DFT results

InAlS2 [Ima2], (010) surface, 18.0 Å film | HISS | electron affinity (EA): 3.47 eV
H6KRhSr(110) surface [F-43m, No. 216], 5.4 Å thick | LDA | electron affinity (EA): 1.55 eV
SrCaO4 [C2/m], (010) surface, 7.1 Å film | vdW-DF3-opt1 | electron affinity (EA): 1.76 eV
CaP4(010) surface [P2_1/c, No. 14], 7.7 Å thick | HISS | electron affinity (EA): 3.37 eV
AlIn4N3P2(11-20) surface [R3m, No. 160], 3.7 Å thick | HISS+SOC (remark: doubtful: this k-mesh is coarse for a metal) | electron affinity (EA): 3.27 eV
FIrS, atomically thin sheet | MVS (remark: doubtful) | electron affinity (EA): 4.06 eV
Al3LaO6(001) surface [C2/c, No. 15], 8.2 Å thick | r²SCAN+D3(BJ)-ATM | electron affinity (EA): 2.34 eV
AgBaF5(010) surface [P-1, No. 2], 13.5 Å thick | r²SCAN | electron affinity (EA): 6.60 eV
Mo2SSe5W [Cm, No. 8], atomically thin sheet, 1-layer-thick film | r²SCAN+D3(BJ) (remark: doubtful) | electron affinity (EA): 4.03 eV
O6SbSr2Y(11-20) surface [R-3, No. 148], 5.9 Å thick | HSE | electron affinity (EA): 2.28 eV
AsBr6CdTl(11-20) surface [P312, No. 149], 6.9 Å thick | GGA-PBEsol | electron affinity (EA): 3.89 eV
Sn2TeS6 [P-31m], sheet, 1 layer | r²SCAN+D3(BJ) | electron affinity (EA): 4.94 eV